Calculated properties

La4ZnIn2 [R-3m] by DFT-r2SCAN → formation enthalpy -0.41 eV per atom
MoMgSr2N4 [Pmmn] by DFT-r2SCAN → formation enthalpy -1.04 eV per atom
Pt5Fe3 [C2/c] by DFT-r2SCAN → formation enthalpy -0.28 eV per atom
Pt3PdV2 [Cmmm] by DFT-r2SCAN → formation enthalpy -0.52 eV per atom
PuKCs2Br6 [Fm-3m] by r2SCAN+U → formation enthalpy -2.04 eV per atom
La4SeS3 [Cmmm] by r2SCAN+rVV10 → formation enthalpy -2.41 eV per atom
Re3Ba5O15Br [P6_3cm] by DFT-r2SCAN → formation enthalpy -2.57 eV per atom
TaNi9Ga2 [P4/mmm] by DFT-r2SCAN → formation enthalpy -0.32 eV per atom
PdAg5Br8 [I-4] by r2SCAN+rVV10 → formation enthalpy -0.34 eV per atom
BiMn6O8(PO4) [F-43m] by r2SCAN+U → formation enthalpy -2.07 eV per atom
CuDy3SiSe7 [P6_3] by DFT-r2SCAN → formation enthalpy -1.54 eV per atom
Cd5V3O25P6 [C2/c] by r2SCAN+U → formation enthalpy -2.33 eV per atom
Al3V4Ti2 [C2/m] by DFT-r2SCAN → formation enthalpy -0.24 eV per atom
Mg3LaP3 [R-3] by DFT-r2SCAN → formation enthalpy -1.07 eV per atom
AuK2P [Cmcm] by r2SCAN+rVV10 → formation enthalpy -0.58 eV per atom
SnGa9Mg2 [P4/mmm] by DFT-r2SCAN → formation enthalpy 0.05 eV per atom
In2TeO6 (indium tellurate) [P4_2/mnm] by DFT-r2SCAN → formation enthalpy -1.56 eV per atom
C13H11Cl3O2S4Zn [P-1] by r2SCAN+rVV10 → formation enthalpy -0.18 eV per atom
Y8RuGa2 [C2/m] by DFT-r2SCAN → formation enthalpy -0.33 eV per atom
ReAgNaCl6 [P-31c] by r2SCAN+rVV10 → formation enthalpy -1.14 eV per atom
Y2VZnN [P4/mmm] by DFT-r2SCAN → formation enthalpy -0.88 eV per atom
PuCsGeSe3 [P2_1/m] by r2SCAN+rVV10 → formation enthalpy -1.29 eV per atom
MnCuK2Cl6 [I4/mmm] by r2SCAN+U → formation enthalpy -1.61 eV per atom
ZnCu2O4 [I4_1/a] by DFT-r2SCAN → formation enthalpy -0.86 eV per atom
K3In5Se8 [P422] by r2SCAN+rVV10 → formation enthalpy -0.97 eV per atom
LiK3Rb2I6 [C2/m] by r2SCAN+rVV10 → formation enthalpy -1.61 eV per atom
YAgAs2 [I4/mmm] by DFT-r2SCAN → formation enthalpy -0.84 eV per atom
Cu5La2Ge3 [Ibam] by DFT-r2SCAN → formation enthalpy -0.47 eV per atom
ZrCaK2Se4 [P2/m] by r2SCAN+rVV10 → formation enthalpy -1.77 eV per atom
InRb3O3 [C2/m] by DFT-r2SCAN → formation enthalpy -1.52 eV per atom
Y3In2Al4 [C2/m] by DFT-r2SCAN → formation enthalpy -0.53 eV per atom
MgCu2K2Cl6 [C2/m] by r2SCAN+rVV10 → formation enthalpy -1.64 eV per atom